* ZrAlSb2 (space group Amm2): PBEsol isotropic Poisson ratio (VRH) 0.258, longitudinal acoustic velocity (polycrystalline average) 4.793 km/s, speed of sound (shear waves, polycrystal) 2.739 km/s, θD from the mean sound velocity 322.4 K